Compound & Case & Functional & Remark & Shortest W–W bond length [Å] & Largest bond length d(W–W) [Å] & d$_{min}$(W_surf–O_ads) [Å] & max. W-O bond length (substrate-adsorbate) [Å] \\
\hline
bare W(110) & surface W atom (bonded to 10 W, and to 3 O of the adsorbate; 0.1 Å below the adsorbate-free surface's top heavy atom) beside intact adsorbed RuO4, coverage 0.88 per nm² & r2SCAN+rVV10 & partly dissociated, with a bond stretched by over 18%; at best metastable, as a reacted form is lower & 2.65 & 3.12 & 2.08 & 2.15 \\